PBEsol predicts that the (001) surface of AlN [Fm-3m] (10.1 Å film) has an ionization potential of 4.85 eV. In experiments on AlN (P63mc), the ionisation energy is 9.5 eV (air-exposed epitaxial film, unchanged after sputter and anneal, synchrotron ARUPS). PBEsol gives the LiNbO$_3$ (001) surface [No. 15] (14.7 Å thick) an ionization potential of 6.26 eV. optB86b-vdW predicts that a 2D sheet of InTe [No. 187] (1-layer slab) has an ionization potential of 5.62 eV. PBEsol predicts that the HgZnSSe (11$\bar{2}$0) surface [No. 156] (4.0 Å thick) has an ionization potential of 5.94 eV. PBE+D3 gives the NaLaOSe (11$\bar{2}$0) surface [No. 160] (16.0 Å thick) an ionization potential of 3.59 eV. TPSS predicts that a (10$\bar{1}$0)-oriented film of GaN (~8 Å thick, outermost Ga replaced by In) has an ionization potential of 4.65 eV. PBEsol predicts that the In$_3$PAsSb (11$\bar{2}$0) surface [No. 156] (4.4 Å thick) has an ionization potential of 5.09 eV. PBEsol gives the (10-10) surface of ScInGa2O6 [P-3m1] (11.5 Å film) an ionization potential of 6.43 eV.